Calculated properties

[DFT (r2SCAN)] NaHfZr2O6 (Cm) (remark: doubtful: the cell and its end members may not have kept one structure): mixing energy relative to NaZr3O6 and NaHf3O6 in the Cm structure = -12.24 meV/atom